DFT results

Ce1 Cu1 O1 S1(100) slab (P4/nmm), 3.8 Å film
functional: HSE
computed band gap Eg: 1.92 eV